Computed values

Task: estimate the HSE06 result for a pair made of a zinc vacancy and tin substituting for zinc (VZn–SnZn) in zinc monoxide (charge +2, spin 1, about Cs symmetry, nucleus: Zn with 4 O at 1.97 to 1.98 Å, 3.55 Å from the atom with the most spin, mean of 2 alike).
Answer: quadrupole coupling constant of ⁶⁷Zn -1.79 MHz, η 0.47, Voronoi spin population of the atom -0.001 electrons, local p-channel spin population (PAW-sphere projection) -0.001 electrons and d-orbital spin population in the atom's PAW sphere 0.001 electrons

Task: estimate the r2SCAN on HSE06 geometries result for a pair made of oxygen in an interstitial position and substitutional zinc (O_i–Zn_Si) in elemental silicon (charge -1, spin 1/2, about Cs symmetry, nucleus: Zn with 4 Si at 2.34 to 2.48 Å, part of the defect, 2.48 Å from the atom with the most spin).
Answer: quadrupole coupling constant of ⁶⁷Zn 41.6 MHz and Voronoi spin population of the atom 0.136 electrons

Q: What does PBEsol on HSE06 geometries give for nitrogen substituting for oxygen (NO) in indium gallium zinc oxide in P2/m (Ga and Zn ordered in rows, charge 0, spin 1/2, on the O site with 2 Ga and 2 Zn at a mean 2.03 Å, about Cs symmetry, nucleus: Zn with 4 O at 1.95 to 1.99 Å, 2.5 Å from the atom with the most spin)?
A: The quadrupole coupling constant of ⁶⁷Zn is -6.15 MHz and the Voronoi spin population of the atom is 0.031 electrons.